According to transition-state theory on rev-vdW-DF2//r2SCAN+rVV10 (no better than guessing on published processes), the initial uptake of tetrakis(dimethylamido)hafnium after the inhibitor trimethoxy(propyl)silane (100 Pa; a full layer wherever it stays) on bare W(110) versus amorphous Si3N4 with 4.3 NH2 and 4.3 NH per nm² (precursor at 10 Pa) (remark: this method missed its lab check on sticking probabilities; first steps on ideal surfaces, not a film's selectivity; one patch of a glass that a learned potential made; the slab has a lower form; this approach missed its lab check on selectivity) has a log10 of the uptake rate on W(110) over that on Si3N4 (150 °C) of -15.3.